Simulation summary

formula; space group; case; method; remark; result
intermetallic HfZn; P4/nmm, tetragonal; -; HSE06; -; "electronic DOS in a window of about ±0.2 eV centered on the Fermi energy 0.418 states/eV per atom; mean Fermi speed 5.866 10⁵ m/s"
beta-AgGaO2; -; ε_biax = +0.5% in the (100) plane; r2SCAN; -; "strong-absorption onset (α = 10 μm⁻¹) 3.248 eV; optical reflectivity at a wavelength of 589 nm 13.19 %; refractive index at 589 nm 2.103; k at 589 nm 0.247; refractive index at 193 nm 1.926; k at 193 nm 0.710"
In2Ga3As3Sb2; R3m, rhombohedral; -; optPBE-vdW; -; ΔEf -0.18 eV/atom
SnGe11Si2; R3m, rhombohedral; at 4 GPa; r2SCAN; -; relative change in volume ΔV/V0 -4.870 %
SrSbS4; P-1; -; MACE-MPA-0 (machine-learned potential); -; average volume per atom 26.9 A^3/atom
intermetallic NiCu4Al2; R-3m, rhombohedral; -; r2SCAN+rVV10; -; electronic DOS in a window of about ±0.2 eV centered on the Fermi energy 0.355 states/eV per atom
WPtSe2Te2; P-3m1; -; r2SCAN+rVV10; doubtful: differences from other cells or methods may come from unequal k-meshes, smearings or other settings; "VRH shear modulus G 24.30 GPa; VRH-averaged elastic modulus E 60.58 GPa; C11 133.4 GPa; C12 28.60 GPa; C13 24.76 GPa; C33 29.84 GPa"
perfluoronaphthalene (C10F8); -; at 1.5 GPa; HSE06+D3(BJ); -; theoretical bandgap energy 4.02 eV
Pb4ZnSeTe4; R3m, rhombohedral; -; r2SCANh; -; theoretical bandgap energy 1.24 eV
PbZnSe2; C2/m; -; PET-MAD-S 1.6 (machine-learned potential); -; bulk modulus B 44 GPa
barium lead hafnium oxide BaPbHf2O6; Pmm2, orthorhombic; +2.25% shear deformation between [001] and [010]; PBEsol; -; "strain energy per atom 1.567 meV atom⁻¹; τ 1.578 GPa"
hafnium ruthenium germanide Hf2RuGe2; P4/mbm, tetragonal; -; HSE12; -; theoretical bandgap energy 0.00 eV